Computed values

With HSE06 on r²SCAN geometries, we obtain for an O atom (bonded to 1 In, 1 Ga and 1 Zn; 1.98 Å from the defect) at interstitial H (charge +1; as a hydroxyl; nearest metals Zn at 2.3 Å, In at 2.5 Å, Zn at 2.8 Å, In at 2.9 Å and Zn at 3.1 Å) in amorphous InGaZnO4 (cooled at 270 K/ps) (remark: such values missed their lab check; a learned potential made the glass) a ¹⁷O NMR quadrupolar coupling parameter C_Q of 5.03 MHz.